{"compound": "clean (110) facet of W", "system": "reaction Mo(CO)6 → Mo(CO)5* + CO* at a full inhibitor layer of aniline (bound by aniline → C6H6N* + ½ H2; 2.7 per nm²), 1.48 nm² cell, gas at 10 Pa", "method": "transition-state theory on optB88-vdW//r2SCAN+rVV10", "remark": "not checked against measurements; from a constrained structure, not a true saddle; the top may be a constrained point on the way into the layer; with estimated vibrations", "Arrhenius activation energy of the reaction from the adsorbed state (250 °C) [eV]": 0.49, "log10 of the rate constant of the reaction from the adsorbed state in s⁻¹ (250 °C)": 5.3, "log10 of the reverse rate constant in s⁻¹ (250 °C)": -3.8, "log10 of the reaction probability per collision (250 °C)": -5.4}
{"compound": "OCH3-terminated α-cristobalite SiO2(101) (4.9 OCH3/nm²)", "system": "reaction Mo(CO)6 → Mo(CO)5* + CO, 1.63 nm² cell, gas at 10 Pa", "method": "transition-state theory on HSE06-D3(BJ)//r2SCAN+rVV10", "remark": "r2SCAN+rVV10 missed its lab check on sticking probabilities; a lower, reacted state exists", "Arrhenius activation energy of the reaction from the adsorbed state (250 °C) [eV]": 1.42, "log10 of the rate constant of the reaction from the adsorbed state in s⁻¹ (250 °C)": -0.9, "log10 of the reverse rate constant in s⁻¹ (250 °C)": 9.3, "log10 of the reaction probability per collision (250 °C)": -13.7}
{"compound": "clean (111) facet of Cu", "system": "reaction [C6H6N]* + AlCl3 → Cl* + [C6H6N]AlCl2 at a full inhibitor layer of aniline (bound by aniline → C6H6N* + ½ H2; 5.4 per nm²), less one molecule per cell,, 1.48 nm² cell, gas at 10 Pa", "method": "transition-state theory on rev-vdW-DF2//r2SCAN+rVV10", "remark": "not checked against measurements; a lower path may exist; with estimated vibrations", "Arrhenius activation energy of the reaction from the adsorbed state (250 °C) [eV]": 1.21, "log10 of the rate constant of the reaction from the adsorbed state in s⁻¹ (250 °C)": 1.4, "log10 of the reaction probability per collision (250 °C)": -7.4}
{"compound": "clean TiN(100)", "system": "reaction Si2Cl6 → SiCl3* + SiCl3*, 1.16 nm² cell, gas at 10 Pa", "method": "transition-state theory on r2SCAN+rVV10", "remark": "this method missed its lab check on sticking probabilities; the adsorbed molecule has a nearly broken bond", "Arrhenius activation energy of the reaction from the adsorbed state (250 °C) [eV]": 0.58, "log10 of the prefactor of the reaction from the adsorbed state in s⁻¹ (250 °C)": 12.3}
{"compound": "a-HfO2 slab with 6.7 surface OH per nm²", "system": "reaction O-H* + HfCl4 → O-HfCl3* + HCl at a full inhibitor layer of CF3C2H4SH (bound by CF3C2H4SH + OH* → C3H4SF3* + H2O; 3.3 per nm²), less one molecule per cell,, 1.19 nm² cell, gas at 10 Pa", "method": "transition-state theory on rev-vdW-DF2//r2SCAN+rVV10", "remark": "not checked against measurements; one patch of a glass that a learned potential made; with estimated vibrations", "Arrhenius activation energy of the reaction from the adsorbed state (250 °C) [eV]": 0.79, "log10 of the rate constant of the reaction from the adsorbed state in s⁻¹ (250 °C)": 5.5, "log10 of the reverse rate constant in s⁻¹ (250 °C)": 11.3, "log10 of the reaction probability per collision (250 °C)": -0.1}
{"compound": "bare Ru(0001)", "system": "reaction HfCp2Me2 → C12H15Hf* + H* (by C-H scission; HfCp2Me2 = bis(cyclopentadienyl)dimethylhafnium) at a full inhibitor layer of 3-hexyne (bound by hexyne → C6H9* + ½ H2; 3.2 per nm²), 1.57 nm² cell, gas at 10 Pa", "method": "transition-state theory on r2SCAN+rVV10", "remark": "not checked against measurements; the inhibitors move aside, over an unknown barrier; with estimated vibrations", "Arrhenius activation energy of the reaction from the adsorbed state (250 °C) [eV]": 2.48, "log10 of the prefactor of the reaction from the adsorbed state in s⁻¹ (250 °C)": 10.6, "log10 of the rate constant of the reaction from the adsorbed state in s⁻¹ (250 °C)": -13.4, "log10 of the reverse rate constant in s⁻¹ (250 °C)": 3.0, "log10 of the reaction probability per collision (250 °C)": -25.7}
{"compound": "hydroxylated hexagonal La2O3(0001) (10.0 OH/nm²)", "system": "reaction MoCl5 → MoCl4* + Cl*, 1.20 nm² cell, gas at 10 Pa", "method": "transition-state theory on optB88-vdW//r2SCAN+rVV10", "remark": "r2SCAN+rVV10 missed its lab check on sticking probabilities; a higher saddle may lie on the way; a lower path may exist; includes a rearrangement of the surface; other bonds change too; the slab has a lower form; the surface has many forms, and lower ones may exist", "Arrhenius activation energy of the reaction from the adsorbed state (250 °C) [eV]": 0.32, "log10 of the rate constant of the reaction from the adsorbed state in s⁻¹ (250 °C)": 10.2, "log10 of the forward rate per site in s⁻¹, ignoring the reverse reaction (250 °C)": 4.1}
{"compound": "bare Ta(110)", "system": "reaction Ru(EtCp)2 → C14H17Ru* + H* (by C-H scission; Ru(EtCp)2 = bis(ethylcyclopentadienyl)ruthenium), 1.23 nm² cell, gas at 10 Pa", "method": "transition-state theory on r2SCAN+rVV10", "remark": "this method missed its lab check on sticking probabilities; the adsorbed molecule has a nearly broken bond; with estimated vibrations", "Arrhenius activation energy of the reaction from the adsorbed state (250 °C) [eV]": 0.89, "log10 of the prefactor of the reaction from the adsorbed state in s⁻¹ (250 °C)": 14.1, "log10 of the rate constant of the reaction from the adsorbed state in s⁻¹ (250 °C)": 5.6}
{"compound": "O-MoO2Br*-bearing amorphous Al2O3 surface with 7.2 OH per nm², made by O-H* + MoO2Br2 → O-MoO2Br* + HBr", "system": "reaction MoO2Br* + H2 → MoHO2* + HBr, 1.11 nm² cell, gas at 10 Pa", "method": "transition-state theory on rev-vdW-DF2//r2SCAN+rVV10", "remark": "not checked against measurements; one patch of a glass that a learned potential made; the slab has a lower form", "Arrhenius activation energy of the reaction from the adsorbed state (250 °C) [eV]": 1.59, "log10 of the rate constant of the reaction from the adsorbed state in s⁻¹ (250 °C)": -4.6, "log10 of the reverse rate constant in s⁻¹ (250 °C)": 7.9, "Arrhenius activation energy of desorption of the gaseous product (250 °C) [eV]": 0.21, "log10 of the rate constant of desorption of the gaseous product in s⁻¹ (250 °C)": 12.2, "log10 of the reaction probability per collision (250 °C)": -17.7}
{"compound": "bare cubic TaN(100), distorted", "system": "reaction [C2H3O2]* + HfCl4 → Cl* + [C2H3O2]HfCl3* at a full inhibitor layer of acetic acid (bound by AcOH → C2H3O2* + ½ H2; 5.2 per nm²), 1.54 nm² cell, gas at 10 Pa", "method": "transition-state theory on optB88-vdW//r2SCAN+rVV10", "remark": "not checked against measurements; its electronic state is in doubt; the ideal slab's distortion is peculiar to this cell; with estimated vibrations", "Arrhenius activation energy of the reaction from the adsorbed state (250 °C) [eV]": 0.92, "log10 of the rate constant of the reaction from the adsorbed state in s⁻¹ (250 °C)": 2.8, "log10 of the forward rate per site in s⁻¹, ignoring the reverse reaction (250 °C)": -6.4}
{"compound": "bare Rh(111)", "system": "reaction Hf(NMe2)4 → C8H23HfN4* + H* (by C-H scission; Hf(NMe2)4 = tetrakis(dimethylamido)hafnium), 0.99 nm² cell, gas at 10 Pa", "method": "transition-state theory on rev-vdW-DF2//r2SCAN+rVV10", "remark": "this method missed its lab check on sticking probabilities; crowded by its periodic images; its electronic state is in doubt; r2SCAN+rVV10's magnetism here may be an artefact", "Arrhenius activation energy of the reaction from the adsorbed state (250 °C) [eV]": 0.32, "log10 of the rate constant of the reaction from the adsorbed state in s⁻¹ (250 °C)": 9.9, "log10 of the reverse rate constant in s⁻¹ (250 °C)": 6.0, "log10 of the reaction probability per collision (250 °C)": 0.0}
{"compound": "monoclinic ZrO2(-111), hydroxylated (4.5 bridging OH per nm²)", "system": "reaction Mo(cht)(CO)3 → Mo(cht)(CO)2* + CO (Mo(cht)(CO)3 = tricarbonyl(cycloheptatriene)molybdenum), 1.33 nm² cell, gas at 10 Pa", "method": "transition-state theory on HSE06-D3(BJ)//r2SCAN+rVV10", "remark": "r2SCAN+rVV10 missed its lab check on sticking probabilities; a lower, reacted state exists; includes a rearrangement of the surface; the saddle may be that of another motion; with estimated vibrations", "Arrhenius activation energy of the reaction from the adsorbed state (250 °C) [eV]": 1.88, "log10 of the rate constant of the reaction from the adsorbed state in s⁻¹ (250 °C)": -5.5}
{"compound": "(110)-oriented Mo with a (2×1) superstructure of O in threefold hollows (one O per two surface Mo atoms)", "system": "reaction Hf(NMe2)4 → C8H23HfN4* + H* (by C-H scission, on the surface's metal atoms; Hf(NMe2)4 = tetrakis(dimethylamido)hafnium) at a full inhibitor layer of aniline (bound by aniline → C6H6N* + ½ H2; 3.9 per nm²), 1.82 nm² cell, gas at 10 Pa", "method": "transition-state theory on optB88-vdW//r2SCAN+rVV10", "remark": "not checked against measurements; the inhibitors move aside, over an unknown barrier; with estimated vibrations", "Arrhenius activation energy of the reaction from the adsorbed state (250 °C) [eV]": 1.59, "log10 of the rate constant of the reaction from the adsorbed state in s⁻¹ (250 °C)": -7.5, "log10 of the reaction probability per collision (250 °C)": -18.3}